Calculated properties

When Rh2Te3 (No. 167) is calculated with r2SCAN, the Rh 4d orbital occupancy per atom is 8.3, the occupied Rh 4d band centre relative to E_F is -2.95 eV, the Te 5s orbital occupancy per atom is 1.8, the occupied Te 5s band centre relative to E_F is -12.02 eV, the Te 5p orbital occupancy per atom is 4.1 and the occupied Te 5p band centre relative to E_F is -3.80 eV.

We ran r2SCAN on Ba3Pd2ScO9 (No. 164) and found that its Ba 5p orbital occupancy per atom is 5.9, its occupied Ba 5p band centre relative to E_F is -10.30 eV, its Pd 4d orbital occupancy per atom is 7.8, its occupied Pd 4d band centre relative to E_F is -4.22 eV, its Sc 3d orbital occupancy per atom is 1.3 and its occupied Sc 3d band centre relative to E_F is -2.88 eV.

When BaLaAuTeSe2 (Cmcm) is calculated with r2SCAN+rVV10, the Ba 5p orbital occupancy per atom is 6.0, the Ba 5p-band center vs. VBM (occupied states) is -13.29 eV, the La 5d orbital occupancy per atom is 1.9, the La 4f orbital occupancy per atom is 0.2, the La 4f-band center vs. VBM (occupied states) is -1.33 eV and the Au 5d orbital occupancy per atom is 9.7.

When K2ZrV2O8 (No. 147) is calculated with r2SCAN, the O 2p orbital occupancy per atom is 4.9 and the O 2p-band center vs. VBM (occupied states) is -1.66 eV.